r2SCAN run on cubic titanium palladium platinum germanide Ti₄Pd₃PtGe₄ (space group P4̄3m) finished: formation energy = -0.8 eV/atom
evGW0@r2SCAN run on monoclinic Mo₃TeS₂Se₃ (space group Cm) finished: computed band gap = 1.3 eV
HSE06 run on cubic Pd₂AgSn intermetallic (space group Fm3̄m) finished: formation energy = -0.5 eV/atom
HSE06 run on orthorhombic strontium cadmium oxide Sr₂CdO₃ (space group Imm2) finished: lowest optical phonon at the zone centre (negative if imaginary) = -41.93 cm⁻¹
HSE06 run on trigonal zirconium carbide Zr₃C₂ (space group P3̄m1), under biaxial strain of +1.5% in the (112̄0) plane, other dimensions fixed finished: lowest optical phonon at the zone centre (negative if imaginary) = 116.6 cm⁻¹
PBEsol run on cubic ZnTiIrGa intermetallic (space group F4̄3m) (remark: doubtful: the cell is unstable against strain in DFT) finished: elastic constant C11 = 169.3 GPa, elastic constant C12 = 193.3 GPa, elastic constant C44 = 99.36 GPa
MACE-MPA-0 (machine-learned potential) run on rhombohedral magnesium lead sulfide Mg₂Pb₃S₅ (space group R3̄m), uniaxial [11̄00] strain of -1% finished: lowest optical phonon at the zone centre (negative if imaginary) = 33.24 cm⁻¹
r2SCAN+D3(BJ)-ATM run on Sr2GeO4 (space group P21/m), at 2 GPa finished: volume = 15 Å³/atom
HSE06 run on tetragonal ordered RbSrAs₀.₅Sb₀.₅ (space group P4mm) finished: computed band gap = 1.6 eV
PBEsol run on tetragonal TiPtRu₂ intermetallic (space group P4/mmm) finished: bulk modulus = 278 GPa
r2SCAN run on monoclinic hafnium titanium oxide HfTi₂O₆ (space group Cm) finished: lattice constant a = 14.48 Å, lattice constant b = 3.065 Å, lattice constant c = 4.756 Å, density = 5.827 g/cm³, mean distance to the nearest neighbour = 1.962 Å, β of the conventional cell = 91.89 °
BEEF-vdW run on La2GaTe (space group Cmcm) finished: density of states within about 0.2 eV of the Fermi level = 0.893 states/eV per atom
PBEsol run on rhombohedral ordered CoPSe₀.₇₅S₀.₂₅ (space group R3) finished: bulk modulus = 164 GPa
MS0 run on tetragonal ordered Zn₀.₈Hg₀.₂Se₀.₂Te₀.₈ (space group I4̄) (remark: doubtful: it includes the strain energy of another functional's geometry) finished: formation energy = -0.4 eV/atom
r2SCAN run on rhombohedral ordered In₀.₅Ga₀.₅P₀.₇₅Sb₀.₂₅ (space group R3m) (remark: without LO-TO splitting) finished: highest zone-center phonon = 358 cm-1
GAM run on monoclinic silver cadmium tin sulfide Ag₂CdSnS₄ (space group Pm), uniaxial [100] strain of +4.5% finished: volume = 28 Å³/atom